First-principles data

ThPt2 (space group P4/nmm), spin polarization neglected by r²SCAN -> V/N 21.2 Å^3/atom
La4Rh7B4 (space group Cm) by PBE -> theoretical bandgap 0.00 eV
Sc3BeZn2Al3 (space group C2/m) by r²SCAN -> formation energy per atom -0.41 eV per atom
K2NaCrF6 (space group P4/mmm) by HSE06 -> band gap narrowing due to parallel spin alignment (HSE06) 0.62 eV, Eg (HSE06, FM) 4.13 eV
K3Cu8Te2S4 (space group C2/m) by r²SCAN -> V/N 19.8 Å^3/atom
Ac2CdTe4 (space group Fd-3m) by PBE -> magnetization M 0.00 μB per atom
CaSm3C (space group R3m) by r²SCAN -> crystal density 5.52 g/cm3, decomposition energy ΔEd (compound minus competing phases) 41 meV atom⁻¹, total DOS at the Fermi energy 0.42 per eV per atom
RbCaYF6 (space group P-6) by HSE06 -> V/N 13.9 Å^3/atom
ZnMn2F6 (space group C2/m) by r²SCAN -> V/N 12.6 Å^3/atom
Co2FeInSe4 (space group I2_12_12_1) by PBE -> formation energy per atom -0.15 eV per atom
Cm2Ti2O5S2 (space group I4/mmm) by r2SCAN+rVV10 -> V/N 15.3 Å^3/atom
MnF3 (space group Cmcm) by r2SCAN+U -> theoretical Eg^dir 2.36 eV